Computed values

Ga4C2SSe in I-4 by r2SCAN -> mass density 5.230 g/cm^3, nearest-neighbor distance averaged over all atoms 2.106 Å, unit-cell parameter a 5.155 Å, c-axis length 9.891 Å, average distance from the Ga site to its 2 nearest neighbors 1.987 Å